Calculated properties

Calculations on Sn2TeSe6 (P-31m) with LDA (remark: doubtful: the gap is so narrow that the bands may be inverted) yield an average electron effective mass of 0.39 m_0. With PBEsol, we obtain for PbGeAl2F10 (C2) an average electron effective mass of 1.65 m_0. Calculations on ordered Sr$_{2}$Si$_{0.5}$Ge$_{0.5}$O$_{4}$ (Cmmm, no. 65) with PBEsol yield an average electron effective mass of 0.43 m_0. Calculations on AlGaS2Se (Cmc21) (-1.6% biaxial strain in the (010) plane) with rev-vdW-DF2 (remark: doubtful) yield an average electron effective mass of 0.40 m_0. With mBEEF, we obtain for Cs$_{2}$SiCl$_{5}$Br (I4mm, no. 107) an average electron effective mass of 0.67 m_0. With LDA, we obtain for C$_{6}$H$_{5}$BrN$_{2}$ (P$\bar{1}$, no. 2) (remark: doubtful) an average electron effective mass of 5.82 m_0. Calculations on Al$_{2}$TiO$_{5}$ (Pnnm, no. 58) with PBEsol yield an average electron effective mass of 2.02 m_0. Calculations on K$_{3}$MnCl$_{5}$ (I4/mcm, no. 140) with PBEsol (remark: doubtful) yield an average electron effective mass of 5.18 m_0. With HSE06, we obtain for Ba$_{2}$LaTaO$_{6}$ (R$\bar{3}$, no. 148) (+1.5% [1$\bar{1}$00] uniaxial strain, lateral dimensions fixed) (remark: doubtful) an average electron effective mass of 0.74 m_0. Calculations on CsRbMnCl$_{4}$Br$_{2}$ (I$\bar{4}$m2, no. 119) with PBEsol yield an average electron effective mass of 0.77 m_0. Calculations on CaMgLa$_{2}$O$_{5}$ (Immm, no. 71) with PBEsol+D3 yield an average electron effective mass of 1.25 m_0. Calculations on Al$_{3}$Cu$_{3}$SeS$_{5}$ (P31m, no. 157) (at the lattice parameters of Sc$_{3}$Cu$_{3}$SeS$_{5}$) with r2SCAN+D3(BJ) yield an average electron effective mass of 0.37 m_0. With HSE06+D3, we obtain for HgInTeI (P3m1, no. 156) (under biaxial strain of +1.6% in the (0001) plane) an average electron effective mass of 0.14 m_0. Calculations on In$_{4}$GaAlP$_{6}$ (Cm, no. 8) with PBEsol yield an average electron effective mass of 0.09 m_0. With r2SCAN, we obtain for ZrFe$_{2}$Sn (Fm$\bar{3}$m, no. 225) (remark: doubtful) an average electron effective mass of 1.14 m_0. With mTASK, we obtain for orthorhombic BaTiO$_{3}$ (+4.5% [010]/[100] shear strain) an average electron effective mass of 0.89 m_0. As measured, unstrained BaTiO3 (P4mm) has an electron mass of 6.5 m_e. Calculations on Cs$_{4}$RbAuO$_{2}$S (P4/mmm, no. 123) with PBEsol yield an average electron effective mass of 0.86 m_0. With vdW-DF-cx, we obtain for double perovskite La$_{2}$ZnPtO$_{6}$ (remark: doubtful) an average electron effective mass of 1.34 m_0. With r2SCAN, we obtain for ordered Cd$_{2}$Se$_{0.5}$S$_{0.5}$Po (Aem2, no. 39) (remark: doubtful: the gap is so narrow that the bands may be inverted) an average electron effective mass of 0.04 m_0. With TPSS, we obtain for Mg$_{3}$SSe$_{2}$ (P3m1, no. 156) an average electron effective mass of 0.23 m_0. With r2SCAN+rVV10, we obtain for orthorhombic SnSe (Pnma, no. 62) (+1.5% [001] uniaxial strain, lateral dimensions fixed) an average electron effective mass of 0.24 m_0. Calculations on MgBe$_{2}$Zn$_{2}$S$_{5}$ (R3m, no. 160) (under biaxial strain of -1% in the (10$\bar{1}$0) plane) with r2SCAN yield an average electron effective mass of 0.43 m_0. Calculations on cubic PbHfO$_{3}$ (Pm$\bar{3}$m, no. 221) with WC yield an average electron effective mass of 0.27 m_0. With r2SCAN, we obtain for InGa$_{2}$Al$_{3}$P$_{6}$ (R3, no. 146) an average electron effective mass of 0.31 m_0. Calculations on LaLuSc$_{2}$Se$_{6}$ (P3m1, no. 156) (uniaxial strain ∥ [1$\bar{1}$00]: -3%) with PBEsol (remark: doubtful) yield an average electron effective mass of 0.52 m_0. Calculations on SnFBr (P2$_{1}$/m, no. 11) with vdW-DF-cx yield an average electron effective mass of 0.30 m_0. Calculations on BP (P6$_{3}$/mmc, no. 194) ((0001) in-plane biaxial strain of +1.5%, no out-of-plane cell relaxation) with LDA yield an average electron effective mass of 0.47 m_0. Experiment gives unstrained BP (zincblende, F-43m) an electron mass of 0.67 m_e (300 K). Calculations on ordered Ag$_{2}$Si$_{0.5}$Ge$_{0.5}$S$_{3}$ (P1, no. 1) (uniaxial strain ∥ [100]: -1%) with PBEsol yield an average electron effective mass of 0.15 m_0. With HSE06+D3, we obtain for C$_{10}$H$_{10}$O$_{2}$S$_{2}$ (C2/c, no. 15) (under biaxial strain of +1.5% in the (010) plane) an average electron effective mass of 2.52 m_0. Calculations on La$_{2}$FeAlO$_{6}$ (C2/m, no. 12) (under biaxial strain of +1% in the (001) plane) with r2SCAN (remark: doubtful) yield an average electron effective mass of 2.42 m_0. Calculations on YBrClI (P$\bar{1}$, no. 2) (uniaxial strain ∥ [010]: -1%) with LDA (remark: doubtful) yield an average electron effective mass of 1.30 m_0. With r2SCAN, we obtain for Mg$_{2}$ZrGeO$_{6}$ (R3, no. 146) an average electron effective mass of 1.07 m_0.